First-principles data

Within DFT (r2SCAN), CsKCoH3 (Cmcm) is found to have a volume per atom of 20.5 Å³ per atom.